Relaxed structures from a DFT study of Ga on Ta's site in Ta2O5 (C2/c)

They can include metastable forms and reference structures, such as a clean host or a free molecule. Learned potentials proposed many of the starting structures, and made any amorphous part.

A periodic cell (GaO50Ta19, net moment 2 μB), relaxed in DD-RSH-CAM with forces of up to 0.14 eV/Å left:
70
Lattice="6.4114 -7.3006 0.0282 -7.7548 -2.4335 5.341 -5.068 -7.3006 -5.3974" pbc="T T T"
Ta -0.879 -13.346 -4.136
O -5.366 -6.782 -4.007
Ta -3.648 -10.915 -3.942
Ga -3.438 -6.107 -3.799
O -1.791 -14.921 -3.365
O -1.786 -10.066 -3.359
O 2.141 -11.955 -2.799
O -4.272 -9.475 -2.796
O -0.792 -12.434 -2.583
O -7.208 -9.984 -2.611
O -0.785 -7.555 -2.576
O -3.278 -11.832 -2.045
O 3.132 -9.414 -2.021
O -3.265 -6.973 -2.009
Ta -7.843 -8.525 -1.489
Ta -1.425 -10.902 -1.435
O -6.072 -7.827 -1.394
Ta -1.434 -6.084 -1.438
Ta -4.238 -13.341 -1.302
O -6.05 -12.787 -1.309
Ta 2.142 -10.998 -1.302
O 0.348 -10.303 -1.349
Ta -4.286 -8.472 -1.26
Ta 2.115 -6.087 -1.255
O 0.349 -5.415 -1.332
O -2.528 -14.309 -0.671
O -8.857 -11.845 -0.707
O -2.446 -9.393 -0.686
O -2.452 -4.536 -0.681
O 3.966 -6.969 -0.648
O -4.933 -14.97 -0.16
O -4.929 -9.973 -0.127
O 1.483 -7.549 -0.096
O -4.932 -5.114 -0.109
O 1.464 -2.683 -0.096
O -7.859 -14.364 0.077
O -1.492 -11.933 0.066
O -7.849 -9.466 0.062
O -1.466 -7.038 0.11
O -1.477 -2.18 0.093
O -10.321 -10.07 0.606
O -3.968 -12.516 0.652
O -3.957 -7.619 0.666
O 2.461 -5.194 0.702
O -3.95 -2.76 0.676
Ta -8.57 -10.932 1.201
Ta -8.548 -6.104 1.225
Ta -2.143 -3.656 1.229
O -6.758 -11.595 1.288
O -0.345 -9.177 1.334
Ta -2.139 -8.515 1.254
O -6.749 -6.73 1.307
Ta -4.988 -10.971 1.398
Ta 1.437 -8.548 1.436
Ta -4.981 -6.058 1.446
O -0.347 -4.297 1.353
O -3.132 -10.055 2
O -9.491 -7.623 1.999
O -3.112 -5.193 2.02
O -5.618 -9.491 2.554
O 0.806 -7.042 2.579
O -5.6 -4.608 2.603
O -8.537 -5.101 2.747
O -2.138 -7.549 2.791
O -4.633 -2.09 3.333
O -4.617 -6.978 3.358
Ta -2.81 -10.951 3.913
Ta -2.792 -6.072 3.94
O -1.028 -10.276 4.061
Ta -5.654 -3.588 4.148
